Calculated properties

## rock-salt TiN [Fm-3m]
RPBE + Boltzmann transport results
remark: the same calculation in r2SCAN missed its lab check
phonon-limited electrical resistivity at 295 K: 18.0 uOhm cm
phonon-limited electrical resistivity at 373 K: 24.1 uOhm cm

## ScPtGa [Pnma]
r2SCAN + Boltzmann transport results
remark: this method missed its lab check
phonon-limited electrical resistivity along a at 295 K: 22.5 uOhm cm
phonon-limited electrical resistivity along b at 295 K: 26.6 uOhm cm
ρph along the c axis at 295 K: 41.1 uOhm cm
direction-averaged phonon-limited resistivity at 295 K: 28.2 uOhm cm

## Ni2ZnGe [Fm-3m]
r2SCAN + Boltzmann transport results
remark: this method missed its lab check
phonon-limited electrical resistivity at 295 K: 14.2 uOhm cm
phonon-limited electrical resistivity at 373 K: 18.1 uOhm cm